Computed values

Q: What does HSE06 ΔSCF on r2SCAN+rVV10 geometries give for a C atom (bonded to 3 H and N; one of 2 alike) of intact adsorbed SiMe3(NMe2) on dried amorphous SiO2, with strained, exposed Si and 1.4 free OH per nm² (coverage 0.69 per nm²) (remark: its lab check passed, but had no case like this; one small patch, and a learned potential made the glass; the surface is metastable, as it has a lower form)?
A: The C 1s BE (vs. E_vac of the adsorbate-free surface, one-point calibration to experiment) is 291.98 eV.